Simulation summary

Formula  Symmetry  System  Functional  Result
CsFeF6  R-3m, No. 166  keeping the FrFeF6 lattice  DFT-r2SCAN  lowest optical phonon at the zone centre (negative if imaginary) -27.29 cm⁻¹
Hf4CN2  I4/mmm, No. 139  -  PET-OMat-S (machine-learned potential)  lowest optical phonon at the zone centre (negative if imaginary) 123.5 cm⁻¹
ilmenite-type magnesium metagermanate  -  -3% (10-10) biaxial strain  MACE-MPA-0+D3(BJ) (machine-learned potential)  lowest optical phonon at the zone centre (negative if imaginary) 196.6 cm⁻¹
Mg4SnSiO8  F-43m, No. 216  -  PET-OMAD-S (machine-learned potential)  lowest optical phonon at the zone centre (negative if imaginary) 154.8 cm⁻¹; mean lattice thermal conductivity at 300 K 10.61 W/(m K); mean lattice thermal conductivity at 300 K with a single isotope of each element 10.83 W/(m K)
RbK3S2  P-4m2, No. 115  -  DFT-HSE06  lowest optical phonon at the zone centre (negative if imaginary) 63.79 cm⁻¹
Zr4Cd  I4/mmm, No. 139  -  MACE-MPA-0 (machine-learned potential)  lowest optical phonon at the zone centre (negative if imaginary) 69.21 cm⁻¹
germanium diselenide  I4/mcm, No. 140  -  DFT-HSE06  lowest optical phonon at the zone centre (negative if imaginary) -97.47 cm⁻¹
YSc5WO12  P1, No. 1  ε_biax = +2% in the (001) plane, all other strains zero  DFT-r2SCAN  lowest optical phonon at the zone centre (negative if imaginary) 115.2 cm⁻¹; mean electronic relative permittivity 4.684; long-wavelength refractive index (mean over directions) 2.164